{"formula": "orthorhombic Y2Zn3MgSi4", "sg": "No. 69", "xc": "HSE12", "volume [Å³/atom]": 18.1}
{"formula": "Ba2NiGe", "sg": "R3m", "xc": "r2SCAN+rVV10", "volume [Å³/atom]": 35.3}